Simulation summary

formula; case; theory; remark; result
elemental silicon-I; Au_Si–Mn_i pair, charge 0, spin 2, about Cs symmetry, nucleus: Si with 3 Si at 2.33 to 2.38 Å, 1 Au at 2.47 Å and 1 Mn at 2.73 Å, 2.73 Å from the atom with the most spin, mean of 2 alike; PBEsol on HSE06 geometries; sensitive to the k-mesh; net unpaired spin inside the atomic Voronoi polyhedron -0.021 electrons
N_2O≡Si dangling bond near the Si(001)/Si2N2O interface; 3.4 Å into the amorphous Si2N2O from interface 2, total charge 0, reaction: Si• + H2 → Si-H + H; r2SCAN; "one path at one site in one model; not checked against measurements"; E(separated products) − E(separated reactants) 0.98 eV